Ni₂Al₃ (P-3m1), Rh_Al center, most stable of the symmetry-inequivalent sites, chemical-potential limits from the pure elements or the onset of spontaneous vacancies, other compounds neglected
functional: optB86b-vdW on r2SCAN geometries
remark: not checked against measurements
dissolution energy of Rh from bulk Rh (Ni-rich): 0.14 eV
dissolution energy of Rh from bulk Rh (Al-rich): 1.17 eV

Ta2AlC (P63/mmc), Nb on Ta's site
functional: r2SCAN
remark: not checked against measurements
heat of solution of niobium (references: bulk Nb and bulk Ta): -0.03 eV

Mo3Si (Pm-3n), Bi on Mo's site, rich limits set by the pure elements or spontaneous vacancies, ignoring other compounds
functional: r2SCAN
remark: not checked against measurements
dissolution energy of Bi from bulk Bi (Mo-rich): 5.33 eV
dissolution energy of Bi from bulk Bi (Si-rich): 4.89 eV

MoSi₂ (I4/mmm), Y_Si center, Δμ_i ≤ 0 and vacancy E_f ≥ 0 as the only bounds on the rich limits, no limits from other compounds
functional: optB86b-vdW on r2SCAN geometries
remark: not checked against measurements; may not be converged with the cell's size
dissolution energy of Y from bulk Y (Mo-rich): 2.05 eV
dissolution energy of Y from bulk Y (Si-rich): 2.74 eV

AuAl₂ (Fm-3m), Co_Al center, Δμ_i ≤ 0 and vacancy E_f ≥ 0 as the only bounds on the rich limits, no limits from other compounds
functional: optB86b-vdW on r2SCAN geometries
remark: not checked against measurements
dissolution energy of Co from bulk Co (Au-rich): 1.06 eV
dissolution energy of Co from bulk Co (Al-rich): 1.72 eV

Ta (Im-3m), interstitial N, most stable site, N next to 6 Ta, N taken from NH3 with release of H2
functional: RPBE on rescaled r2SCAN geometries
remark: the same calculation in r2SCAN missed its lab check on heats of solution
dissolution energy neglecting zero-point vibrations: -1.36 eV
energy of solution corrected for zero-point vibrations using r2SCAN frequencies: -1.77 eV

V₂N (P-31m), V_N–B complex, the lowest of the inequivalent N sites, B coordinated by 6 V, vacancy formation included, B supplied by B₂H₆ releasing H₂, removed N to the pure element
functional: r2SCAN
remark: not checked against measurements
dissolution energy neglecting zero-point vibrations: 2.30 eV
ZPE-corrected solution energy: 1.99 eV

WC (P-6m2), V_W–P complex, P adjacent to 3 C and 1 W, including the cost of creating the W vacancy, relative to gas-phase P2 and pure tungsten
functional: r2SCAN+rVV10 on rescaled r2SCAN geometries
remark: not checked against measurements
dissolution energy neglecting zero-point vibrations: 4.59 eV
energy of solution corrected for zero-point vibrations using r2SCAN frequencies: 4.61 eV

TaSi₂ (P6₂22), Pd_Ta center, Δμ_i ≤ 0 and vacancy E_f ≥ 0 as the only bounds on the rich limits, no limits from other compounds
functional: r2SCAN
remark: not checked against measurements
dissolution energy of Pd from bulk Pd (Ta-rich): 2.15 eV
dissolution energy of Pd from bulk Pd (Si-rich): 0.77 eV

Ti₅Si₃ (P6₃/mcm), V_Ti–F complex, most stable inequivalent Ti site, 5 Ti neighbours around F, including the vacancy formation energy, F supplied by HF with H₂ as by-product, Ti removed to elemental Ti
functional: PBEsol on rescaled r2SCAN geometries
remark: not checked against measurements; a site further from the vacancy may bind it more
dissolution energy neglecting zero-point vibrations: 1.94 eV
energy of solution corrected for zero-point vibrations using r2SCAN frequencies: 1.88 eV

TiTaN₂ (I4₁/amd), Ge_Ta center, chemically ordered alloy
functional: PBEsol on r2SCAN geometries
remark: not checked against measurements
heat of solution of germanium (references: bulk Ge and bulk Ta): 3.91 eV

TiSi₂ (Cmcm), Mo_Ti center, Δμ_i ≤ 0 and vacancy E_f ≥ 0 as the only bounds on the rich limits, no limits from other compounds
functional: optB86b-vdW on r2SCAN geometries
remark: not checked against measurements
dissolution energy of Mo from bulk Mo (Ti-rich): 1.31 eV
dissolution energy of Mo from bulk Mo (Si-rich): -0.38 eV